| compound | theory | E − E<sub>initial</sub> [eV] |
|---|---|---|
| Si: the Si(001) surface with 1 C, 2 O and 3 H added, structure cddf4f | r2SCAN meta-GGA | -0.36 |